Within r2SCAN + Boltzmann transport with a constant relaxation time, rock salt scandium phosphide (space group Fm-3m, #225) (after r2SCAN structural relaxation) (remark: this method missed its lab check on Hall coefficients for a constant mean free path; the mean Hall coefficient's sign depends on the scattering that is assumed) is found to have an ordinary Hall coefficient R0 in the weak-field limit at 295 K (negative for electron-like carriers) of -0.889 ×10⁻¹⁰ m³/C.

alpha-diniobium carbide (space group Pnma, #62) (structure optimized with r2SCAN, axes chosen so that a > c > b) was studied in LAK + Boltzmann transport with a constant mean free path (remark: the same calculation in r2SCAN missed its lab check), where its ordinary Hall coefficient R0 at 295 K in a weak field parallel to a (negative for electron-like carriers) equals -12.6 ×10⁻¹⁰ m³/C, its ordinary RH at 295 K (H ∥ b, low-field limit, negative if electron-like) equals -19.9 ×10⁻¹⁰ m³/C, its low-field ordinary RH (295 K, H ∥ c) equals -10.1 ×10⁻¹⁰ m³/C and its direction-averaged ordinary low-field Hall coefficient RH at 295 K (negative for electrons) equals -14.2 ×10⁻¹⁰ m³/C.

Within HSE06 + Boltzmann transport with a constant relaxation time, Al1 Pb3 Zr5 (space group P63/mcm, #193) (after r2SCAN structural relaxation) (remark: the same calculation in r2SCAN missed its lab check on Hall coefficients for a constant mean free path; the mean Hall coefficient's sign depends on the scattering that is assumed; so anisotropic that a polycrystal's value can lie far from the mean) is found to have an ordinary Hall coefficient R0 at 295 K in a weak field parallel to a (negative for electron-like carriers) of -1.20 ×10⁻¹⁰ m³/C, a low-field ordinary RH (295 K, H ∥ c) of 0.014 ×10⁻¹⁰ m³/C and a direction-averaged ordinary low-field Hall coefficient RH at 295 K (negative for electrons) of -0.798 ×10⁻¹⁰ m³/C.

Within r2SCAN + Boltzmann transport with a constant relaxation time, B2 MgPd (after r2SCAN structural relaxation) (remark: this method missed its lab check on Hall coefficients for a constant mean free path; the lattice has imaginary phonons at 295 K in one or more functionals) is found to have an ordinary Hall coefficient R0 in the weak-field limit at 295 K (negative for electron-like carriers) of -0.159 ×10⁻¹⁰ m³/C.